Calculations on a Ge atom occupying an In lattice site (Ge_In) (10-fold site) in BaRh2In9 (#191) (1 of 18 replaced) with r2SCAN meta-GGA yield a density of states within about 0.4 eV of the Fermi level of 0.303 states/eV per atom.

With r2SCAN meta-GGA, we obtain for a neutral Sn vacancy in Y4SnPTe2 (P2/m) (32-atom cell) a density of states within about 0.4 eV of the Fermi level of 0.379 states/eV per atom.

Calculations on a Li atom occupying an Ag lattice site (Li_Ag) in RhAgF6 (#148) (1 of 4 replaced) with GGA-PBEsol yield a density of states within about 0.4 eV of the Fermi level of 0.622 states/eV per atom, a spin polarisation near the Fermi level of -56.99 %, a net spin moment of the cell of 7.992 μB and a largest spin moment on one atom of 0.865 μB.

Calculations on a Sb atom occupying a Ti lattice site (Sb_Ti) in ordered Hf0.5Ti0.5Se2 (#10) (1 of 4 replaced) with r2SCAN+D3(BJ) yield a density of states within about 0.4 eV of the Fermi level of 0.233 states/eV per atom.

With r2SCAN+D3(BJ), we obtain for neutral Ga on the Al site (Ga_Al) in Zr2Pd2Cu2GaAl (#115) (32-atom supercell) a density of states within about 0.4 eV of the Fermi level of 0.380 states/eV per atom.

With HSE06 hybrid DFT, we obtain for Sc2CoGa (P4/mmm) a density of states within about 0.4 eV of the Fermi level of 0.352 states/eV per atom, a spin polarisation near the Fermi level of 21.53 % and a largest spin moment on one atom of 1.781 μB.

With AM05, we obtain for a neutral Ta vacancy defect (Vac_Ta) in TiTaCu2Ge4 (#99) (32-atom supercell) a density of states within about 0.4 eV of the Fermi level of 0.383 states/eV per atom.

With GGA-PBEsol, we obtain for a W atom occupying a vanadium lattice site (W_V) (13-fold site) in V3Pd2 (#139) (1 of 15 replaced) a density of states within about 0.4 eV of the Fermi level of 0.876 states/eV per atom.

With OFR2, we obtain for LaAu2Ge2 (#139) a density of states within about 0.4 eV of the Fermi level of 0.296 states/eV per atom.

With r2SCAN-L, we obtain for WMo2Al (#131) a density of states within about 0.4 eV of the Fermi level of 0.433 states/eV per atom.

With HSE06 hybrid DFT, we obtain for Ca5Ir3O12 (P-62m) a density of states within about 0.4 eV of the Fermi level of 0.304 states/eV per atom.

Calculations on a neutral In vacancy defect (Vac_In) (site 3 of 6) in In6Ga2N5As3 (#156) (48-atom supercell) with HSE06 hybrid DFT yield a density of states within about 0.4 eV of the Fermi level of 0.197 states/eV per atom.

Calculations on the neutral H interstitial (H_i) in Y8As3PS3 (#166) (30-atom supercell) with r2SCAN+SOC yield a density of states within about 0.4 eV of the Fermi level of 0.341 states/eV per atom.

With mBEEF, we obtain for an Au atom occupying an Ir lattice site (Au_Ir) in Y2IrSi (#5) (1 of 7 replaced) a density of states within about 0.4 eV of the Fermi level of 0.705 states/eV per atom.

With MS0, we obtain for MAX-phase Ti2GaN a density of states within about 0.4 eV of the Fermi level of 0.402 states/eV per atom.

Calculations on a Nb atom occupying a vanadium lattice site (Nb_V) in VSiSb (#129) (1 of 8 replaced) with GGA-PBEsol yield a density of states within about 0.4 eV of the Fermi level of 0.295 states/eV per atom.